Computed values

Nb3Pd (Pm-3n) by HSE06 (remark: without LO-TO splitting) => highest phonon wavenumber at q = 0 (without LO–TO splitting) 298 1/cm
Mo3NP (Cmcm), on the lattice of Cr3NP by HSE06 => DOS near E_F (about ±0.2 eV) 0.439 states/eV per atom
Ca2MnO2SSeZn (P3m1) by PBEsol => formation energy -1.79 eV per atom
Au2Ni3Zn3 (P-4m2), uniaxially strained by -1.5% along [001] by PBEsol => atomic volume 13.0 A^3/atom
BaIrPtS6 (P312) by PBEsol => DOS near E_F (about ±0.2 eV) 0.893 states/eV per atom
Pt4Ti3 (I4/mmm) by PET-OMat-S (machine-learned potential) => atomic volume 16.1 A^3/atom
Al2As3In4Sb3 (P3m1) by HSE06 (remark: doubtful: it includes the strain energy of another functional's geometry) => formation energy -0.30 eV per atom
V2CoNiSi2 (P-4m2), -0.5% biaxial strain in the (001) plane by PBEsol => atomic volume 13.0 A^3/atom
CaCdHP (R-3m) by MACE-MPA-0+D3(BJ) (machine-learned potential) => modulus of rigidity (Hill average) 36.93 GPa, aggregate Young's modulus Y (VRH) 89.83 GPa, elastic stiffness c11 110.2 GPa, elastic stiffness c12 40.95 GPa, elastic stiffness c13 25.57 GPa, elastic stiffness c33 79.90 GPa
BaYCuNiO5 (P4mm) by N12-SX => calculated band gap E_g 0.00 eV
As2Mg6Mn (P-62m), P-62m-type order, 42% pairs of dissimilar atoms by HSE06 (remark: not the ground state; doubtful: it includes the strain energy of another functional's geometry) => energy per atom referenced to the P-62m-ordered phase with 50% unlike pairs 18.07 meV atom⁻¹
OsSn2 (Fmmm) by SevenNet-0 (machine-learned potential) => B_0 114 GPa
Au5Sn (C2/m) by MACE-MPA-0 (machine-learned potential) => formation energy -0.03 eV per atom [measured: Au5Sn (ζ′, hcp, R32): formation enthalpy = -34.8 kJ/mol]
Ba2Cu2F2PSb (P4mm) by PBEsol => formation energy -1.73 eV per atom
BrISn (Pnma), lattice fixed to that of SnClI by rVV10 => average nearest-neighbor distance ⟨d_NN⟩ 2.999 Å, Br-site bond length averaged over the 3 nearest neighbours 3.037 Å
Ce2GePd (P21/m) by MACE-MPA-0 (machine-learned potential) => minimum optical phonon frequency ω_min at the Γ point (imaginary modes negative) 49.09 1/cm
GdAuGe (P63/mmc) by PBEsol => atomic volume 21.0 A^3/atom
potassium carbodiimide (K2CN2) (I4/mmm) by SevenNet-0 (machine-learned potential) => formation energy -0.51 eV per atom
LiS3Ta (Pnma), (010) plane strained biaxially by +2% by PBEsol => calculated band gap E_g 0.45 eV
Co2GaLa (P63/mmc) by PBEsol+DMFT => calculated band gap E_g 0.00 eV
Cr2HgN (Pmmn) by optB86b-vdW => DOS near E_F (about ±0.2 eV) 0.748 states/eV per atom, spin polarisation near the Fermi level -13.96 %, largest on-site spin moment 2.451 μB
InMoW2Se3 (P21/m) by r²SCAN => ρ_calc 8.405 g cm⁻³, average nearest-neighbor distance ⟨d_NN⟩ 2.751 Å, lattice parameter a 9.089 Å, lattice constant b 4.488 Å, length of lattice vector c 9.097 Å, ∠(a, c) of the conventional cell 119.8 degrees
MnO4Rb3 (I-42m) by mBEEF => net magnetization 0.25 μ_B/atom
BIn6Sb7 (R3) by SevenNet-0+D3(BJ) (machine-learned potential) => minimum optical phonon frequency ω_min at the Γ point (imaginary modes negative) 37.15 1/cm
Fe2MnNi4Pd (P4/mmm) by PBEsol => modulus of rigidity (Hill average) 89.47 GPa, aggregate Young's modulus Y (VRH) 231.9 GPa, elastic stiffness c11 241.6 GPa, elastic stiffness c12 162.4 GPa, elastic stiffness c13 153.0 GPa, elastic stiffness c33 292.1 GPa
C7H8O2Te (P-1), pressurized to 2 GPa by r2SCAN+D3(BJ) => atomic volume 9.4 A^3/atom
CeSn (I41/amd) by HSE06 (remark: doubtful: the run may have ended in a false, metastable or unconverged electronic or spin state) => DOS near E_F (about ±0.2 eV) 1.215 states/eV per atom, spin polarisation near the Fermi level 59.80 %, largest on-site spin moment 0.994 μB
GaIn2N7Sc4 (I4mm), uniaxially strained by +0.8% along [001] by PET-OMAD-S (machine-learned potential) => ΔE vs. the undeformed cell 0.504 meV atom⁻¹, uniaxial tensile stress (negative in compression) 1.808 GPa
NiReS4 (Cmmm) by PBEsol+SOC => calculated band gap E_g 0.00 eV
InSnO3 (P-31m), -1.6% biaxial strain in the (0001) plane by r²SCAN => 50th-percentile optical transition energy 6.769 eV, ΔE vs. the undeformed cell 5.467 meV atom⁻¹, average in-plane stress (tensile positive) -3.040 GPa
CoNiSb2Zr2 (P-4m2), lattice fixed to that of Zr2CoNiBi2 by r²SCAN => B_0 105 GPa
CsNaO4PTl (I-4) by HLE17 (remark: doubtful) => hole effective mass m_h* harmonically averaged over directions 8.180 mₑ